Q: What does DFT (r2SCAN) give for Al4TiZr (#216)?
A: The R(589 nm) is 56.53 %, the RI at 589 nm is 3.909, the optical extinction coefficient at a wavelength of 589 nm is 3.446, the RI at 193 nm is 1.239 and the optical extinction coefficient at a wavelength of 193 nm is 2.993.

Q: What does DFT-PBEsol give for Co2NiPd6 (#69)?
A: The density of states N(E) averaged over approximately EF ± 0.2 eV is 1.043 states/eV per atom, the spin polarization near the Fermi level is -65.66 % and the maximum atom-resolved spin moment is 2.024 Bohr magnetons.